First-principles data

With r²SCAN-L, we obtain for Co5 Pd2 W1 (No. 69) a net moment of 0.71 μB/atom.
With optB88-vdW, we obtain for C₈H₃₂B₆CrO₂ (No. 14) (remark: not the ground state; doubtful: the run may have ended in a false, metastable or unconverged electronic or spin state) a net moment of 0.04 μB/atom.
With MS1, we obtain for Co1 Ni2 Zn1 (No. 123) a net moment of 0.71 μB/atom.
With DFT-PBEsol, we obtain for Co1 Fe5 Zn2 (No. 55) a net moment of 1.70 μB/atom.
Calculations on barium vanadium trisulfide (No. 221) with r²SCAN-L yield a net moment of 0.19 μB/atom.
With DFT-HSE06, we obtain for Ba1 Ni1 O8 Te2 (No. 148) (magnetic ordering: 120° spiral) a net moment of 0.00 μB/atom.
Calculations on Cr1 F5 Mg1 (No. 15) (same cell size and shape as MnCrF₅) with HSEsol yield a net moment of 0.43 μB/atom.
With PBEsol+SOC, we obtain for Mn1 Pt1 Zn2 (No. 139) (at a pressure of 3 GPa) a net moment of 0.92 μB/atom.
Calculations on Cu1 Gd1 O3 (No. 167) with r²SCAN+SOC (remark: doubtful) yield a net moment of 1.40 μB/atom.
With TASK, we obtain for CrN (I4/mmm) a net moment of 0.00 μB/atom.
With DFT-r2SCAN, we obtain for VZnCd2Pb3 (C2/m) (remark: not the ground state) a net moment of 0.41 μB/atom.
With DFT-PBEsol, we obtain for Cr1 Pt14 V1 (No. 44) a net moment of 0.20 μB/atom.
Calculations on Ba2FeTaO6 (P4/mmm) (-0.8% biaxial strain in the (001) plane) with r²SCAN+rVV10 (remark: not the ground state) yield a net moment of 0.47 μB/atom.
With DFT (LDA), we obtain for Cu1 P2 S6 V1 (No. 13) (remark: not the ground state) a net moment of 0.15 μB/atom.
With MS-PBEl, we obtain for Co1 Ni1 Rh1 V1 (No. 47) (same cell size and shape as VRhCoPt) (remark: doubtful) a net moment of 0.21 μB/atom.
With DFT-r2SCAN, we obtain for VCu8 (I4/mmm) (remark: not the ground state) a net moment of 0.32 μB/atom.